Simulation summary

crystal  symmetry  case  functional  remark  ²⁹Si isotropic hf coupling (Axx + Ayy + Azz)/3 [MHz]  ²⁹Si anisotropic HFCC A_aniso (A∥ = A_iso + 2A_aniso) [MHz]
diamond cubic elemental silicon  -  V_Si-Te_Si, charge +1, spin 1/2, about Cs symmetry, nucleus: Si with 4 Si at 2.35 to 2.36 Å, 5.9 Å from the atom with the most spin  HSE06  the isotropic part lacks core polarization  -10.3  -1.87
β-trisilicon tetranitride  P6_3/m  C_i, charge +1, spin 1/2, about C1 symmetry, nucleus: Si with 4 N at 1.70 to 1.74 Å, 2.42 Å from the atom with the most spin  PBEsol on HSE06 geometries  the isotropic part lacks core polarization  -63.8  -3.49
alpha-quartz SiO2  P3221  Sn on Si's site next to interstitial F, charge 0, spin 1/2, about C1 symmetry, nucleus: Si with 4 O at 1.59 to 1.68 Å, 1.68 Å from the atom with the most spin  HSE06  HSE06, which gave the structure, may spread the hole too far; the isotropic part lacks core polarization  23.9  -0.63
4H-SiC  P63mc  vacancy of C next to interstitial H, 4H polytype, charge 0, spin 1/2, on the quasi-cubic site of C, about Cs symmetry, nucleus: Si with 1 H at 1.75 Å and 3 C at 1.87 to 1.90 Å, with the most spin  PBEsol on HSE06 geometries  the isotropic part lacks core polarization  -309  -39.4